DFT results

Calculations on Sc4Pt2Cu3 (space group P-3m1) with r2SCAN yield a states at Fermi level with spin-orbit coupling of 0.61 per eV per atom and a cohesive energy with spin-orbit coupling of 4.90 eV/atom. Calculations on FeRuIr2 (space group Pmmm) with r2SCAN yield a states at Fermi level with spin-orbit coupling of 0.80 per eV per atom and a cohesive energy with spin-orbit coupling of 5.94 eV/atom.